DFT results

Pd3BiP (Pnma) by DFT (r2SCAN) → plasma energy ħω_p 3.32 eV, Fermi-surface rms average of vF 4.02 ×10⁵ m/s, ρλ 19.6 ×10⁻¹⁶ Ω m², minimum plasma frequency 3.20 eV, Drude plasma energy (maximum over directions) 3.40 eV, electrical resistivity times electron mean free path (ρ·λ) for transport along the best axis 18.6 ×10⁻¹⁶ Ω m²
lanthanum palladium germanide La3Pd4Ge2 (C2/m) by DFT (r2SCAN) → plasma energy ħω_p 2.70 eV, Fermi-surface rms average of vF 3.11 ×10⁵ m/s, ρλ 25.3 ×10⁻¹⁶ Ω m², minimum plasma frequency 1.67 eV, Drude plasma energy (maximum over directions) 3.12 eV, electrical resistivity times electron mean free path (ρ·λ) for transport along the best axis 19.6 ×10⁻¹⁶ Ω m²
indium arsenide In2As (P-3m1) by r2SCAN+rVV10 → reflectance at 450 nm 70 %, reflectance at 550 nm 64 %, reflectance at 633 nm 64 %, reflectance at 650 nm 65 %
silver mercury indium selenide AgHg2InSe4 (I-42m) by r2SCAN+rVV10 → EFG tensor eigenvalue Vzz for Se -11.9 ×10²¹ V/m², EFG asymmetry parameter η at the Se site 0.46
Ge7Si9 (P1) by DFT (r2SCAN) → ΔE_hull 9 meV/atom, cohesion energy 4.31 eV atom⁻¹, mass density 3.73 g/cc
Tl5Te3 (I4/mcm) by r2SCAN+rVV10 → calculated Eg^SOC 0.00 eV; vs expt.: band gap 0 eV (body-centered tetragonal, a metal, no gap)
MgPt3B (R-3m) by DFT (r2SCAN) → unscreened plasma energy of the conduction electrons 4.43 eV, minimum Drude plasma frequency over polarization directions 3.47 eV, lowest bulk plasmon energy 16.59 eV, plasmonic quality factor −ε1/ε2 at 633 nm 0.01, solar energy absorption of an opaque layer 41 %, daylight transmission at 10 nm thickness 23 %
Ti-Bi compound Ti4Bi3 (I-43d) by DFT (r2SCAN) → DOS(EF) (with SOC) 0.55 per eV per atom
SnCdSbAs (I212121) by r2SCAN+rVV10 → elastic shear modulus 21.9 GPa, E-modulus 57.3 GPa, ν 0.31, mass density 5.71 g/cc, bulk modulus 50.1 GPa, Ranganathan–Ostoja-Starzewski anisotropy index 0.71
Ba2CuPuO6 (I4/m) by r2SCAN+U → average Bader volume of Ba 22.4 Å3, average Bader volume of Cu 9.0 Å3, average Bader volume of Pu 13.3 Å3, average Bader volume of O 13.0 Å3
barium manganese tin oxide Ba3MnSn2O9 (P-3m1) by r2SCAN+U → formation energy per atom -2.50 eV atom⁻¹
lithium palladium germanide Li5Pd6Ge (Cmmm) by DFT (r2SCAN) → mean Bader charge on lithium atoms 0.84 e, mean Bader charge on palladium atoms -0.76 e, mean Bader charge on germanium atoms 0.36 e